| crystal | symmetry | theory | calculated band gap [eV] |
|---|---|---|---|
| GeBi2 | Pbam | r2SCAN+D3(BJ) | 0.0 |
| ordered CdGe0.5Si0.5P2 | I-4, No. 82 | hybrid DFT (HSE06) | 2.1 |